Calculated properties

organosilicate glass (SiCOH) with CH3/Si = 1 (Si₂₂C₂₂O₃₃H₆₆ model), one Xe atom / r2SCAN+rVV10 (remark: not checked against measurements; the glass is a bond-switching model) / median over 5 cells of the minimum solution energy (relative to the free gas, negative if bound): -0.18 eV / zero-point-corrected solution energy at the lowest-energy site (gas-phase reference, negative when bound, median over 5 cells): -0.18 eV
amorphous Si4O5N2, one Xe atom / r2SCAN on r2SCAN+rVV10 geometries (remark: not checked against measurements; a learned potential made the glass) / median over 5 cells of the minimum solution energy (relative to the free gas, negative if bound): 0.70 eV
compacted amorphous SiO₂, one triplet O2 molecule / PBE0-D3(BJ) on r2SCAN+rVV10 geometries (remark: not checked against measurements; the glass is a bond-switching model; the search can miss sites where the gas takes an electron or reacts) / median over 5 cells of the minimum solution energy (relative to the free gas, negative if bound): 0.03 eV
organosilicate glass (SiCOH) with one methyl group to three Si (modelled as Si30C10O55H30), one He atom / rev-vdW-DF2 on r2SCAN+rVV10 geometries (remark: not checked against measurements; the glass is a bond-switching model) / median over 5 cells of the minimum solution energy (relative to the free gas, negative if bound): -0.05 eV
a-Si:H with C_H = 10 at.% (simulation cell: H₁₂Si₁₀₈), one N2 molecule / r2SCAN on r2SCAN+rVV10 geometries (remark: not checked against measurements; a learned potential made the glass; for the intact gas, which may also react with the glass) / median over 5 cells of the minimum solution energy (relative to the free gas, negative if bound): 0.30 eV
amorphous Si₂₈B₂₄N₅₄C₈H₁₀ cell representing SiBCN with 8 at.% H, one HF molecule / rev-vdW-DF2 on r2SCAN+rVV10 geometries (remark: not checked against measurements; the glass is a bond-switching model; for the intact gas, which may also react with the glass) / median over 5 cells of the minimum solution energy (relative to the free gas, negative if bound): -0.72 eV
a-SiCN:H with 21 at.% H (modeled as Si₄₆N₃₂C₂₆H₂₈), one triplet O2 molecule / rev-vdW-DF2 on r2SCAN+rVV10 geometries (remark: not checked against measurements; the glass is a bond-switching model; the search can miss sites where the gas takes an electron or reacts; for the intact gas, which may also react with the glass; in some cells the gas is partly an ion, which semilocal DFT favours, or some of the gas's spin passes to the glass, or another electronic state may be lower) / median over 5 cells of the minimum solution energy (relative to the free gas, negative if bound): -0.31 eV
hydrogenated amorphous silicon-carbon alloy (a-SiC:H) with 42 at.% H (model composition Si₄₀C₄₄H₆₀), one CH4 molecule / r2SCAN+rVV10 (remark: not checked against measurements; the glass is a bond-switching model) / median over 5 cells of the minimum solution energy (relative to the free gas, negative if bound): 0.09 eV / zero-point-corrected solution energy at the lowest-energy site (gas-phase reference, negative when bound, median over 5 cells): 0.18 eV
Si₃₆O₇₅H₆ model of amorphous SiO₂ with a 1:6 OH-to-Si ratio, one triplet O2 molecule / rev-vdW-DF2 on r2SCAN+rVV10 geometries (remark: not checked against measurements; the glass is a bond-switching model; the search can miss sites where the gas takes an electron or reacts) / median over 5 cells of the minimum solution energy (relative to the free gas, negative if bound): -0.24 eV
hydrogen-free a-SiOC containing 9 at.% carbon (Si₄₂C₁₀O₆₄ cell), one CH4 molecule / r2SCAN+rVV10 (remark: not checked against measurements; the glass is a bond-switching model) / median over 5 cells of the minimum solution energy (relative to the free gas, negative if bound): -0.34 eV / zero-point-corrected solution energy at the lowest-energy site (gas-phase reference, negative when bound, median over 5 cells): -0.31 eV
amorphous hydrogenated silicon nitride (SiN:H) with 20 atomic percent hydrogen (simulation cell Si₄₄N₆₂H₂₆), one CO2 molecule / rev-vdW-DF2 on r2SCAN+rVV10 geometries (remark: not checked against measurements; the glass is a bond-switching model; for the intact gas, which may also react with the glass) / median over 5 cells of the minimum solution energy (relative to the free gas, negative if bound): -0.06 eV
GeS₂ (amorphous), one He atom / r2SCAN on r2SCAN+rVV10 geometries (remark: not checked against measurements; a learned potential made the glass) / median over 5 cells of the minimum solution energy (relative to the free gas, negative if bound): 0.01 eV
hydrogenated amorphous silicon carbonitride (SiCN:H) with 39% H (modelled as Si36N22C28H54), one NH3 molecule / r2SCAN on r2SCAN+rVV10 geometries (remark: not checked against measurements; the glass is a bond-switching model) / median over 5 cells of the minimum solution energy (relative to the free gas, negative if bound): -0.35 eV
organosilicate glass (SiCOH) with CH3/Si = 2/3 (Si₂₇C₁₈O₄₅H₅₄ model), one Cl2 molecule / r2SCAN on r2SCAN+rVV10 geometries (remark: not checked against measurements; the glass is a bond-switching model; for the intact gas, which may also react with the glass) / median over 5 cells of the minimum solution energy (relative to the free gas, negative if bound): -0.14 eV
BPSG (Si₂₈B₆P₄O₇₅ model, Si:B:P = 14:3:2), one CO2 molecule / PBE0-D3(BJ) on r2SCAN+rVV10 geometries (remark: not checked against measurements; the glass is a bond-switching model) / median over 5 cells of the minimum solution energy (relative to the free gas, negative if bound): -0.38 eV
hydrogen-containing amorphous carbon (36 at.% H, cell formula C₉₆H₅₄), one He atom / r2SCAN+rVV10 (remark: not checked against measurements; the glass is a bond-switching model) / median over 5 cells of the minimum solution energy (relative to the free gas, negative if bound): -0.04 eV / zero-point-corrected solution energy at the lowest-energy site (gas-phase reference, negative when bound, median over 5 cells): -0.02 eV
Al₂O₃ (amorphous), one N2 molecule / rev-vdW-DF2 on r2SCAN+rVV10 geometries (remark: not checked against measurements; a learned potential made the glass; for the intact gas, which may also react with the glass) / median over 5 cells of the minimum solution energy (relative to the free gas, negative if bound): 1.00 eV
HfO₂ (amorphous), one Ne atom / r2SCAN on r2SCAN+rVV10 geometries (remark: not checked against measurements; a learned potential made the glass; in some cells a structure isn't fully relaxed) / median over 5 cells of the minimum solution energy (relative to the free gas, negative if bound): 0.52 eV
MgSiO₃ (amorphous), one H2 molecule / PBE0-D3(BJ) on r2SCAN+rVV10 geometries (remark: not checked against measurements; a learned potential made the glass) / median over 5 cells of the minimum solution energy (relative to the free gas, negative if bound): -0.16 eV
Si₃N₄ (amorphous), one Ar atom / PBE0-D3(BJ) on r2SCAN+rVV10 geometries (remark: not checked against measurements; a learned potential made the glass) / median over 5 cells of the minimum solution energy (relative to the free gas, negative if bound): 1.06 eV
Al₃O₃N (amorphous), one H2O molecule / PBE0-D3(BJ) on r2SCAN+rVV10 geometries (remark: not checked against measurements; a learned potential made the glass; for the intact gas, which may also react with the glass) / median over 5 cells of the minimum solution energy (relative to the free gas, negative if bound): -0.20 eV
7 at.% F-doped silica glass (SiOF) modeled as Si₃₆F₈O₆₈, one H2 molecule / rev-vdW-DF2 on r2SCAN+rVV10 geometries (remark: not checked against measurements; the glass is a bond-switching model) / median over 5 cells of the minimum solution energy (relative to the free gas, negative if bound): -0.13 eV
amorphous TiO2, one Ar atom / PBE0-D3(BJ) on r2SCAN+rVV10 geometries (remark: not checked against measurements; a learned potential made the glass) / median over 5 cells of the minimum solution energy (relative to the free gas, negative if bound): 1.04 eV